With RPA@r2SCAN, we obtain for Sc2TeSe [P4/mmm] an energy of mixing from ScSe and ScTe in the Fm-3m structure of 66.97 meV/atom.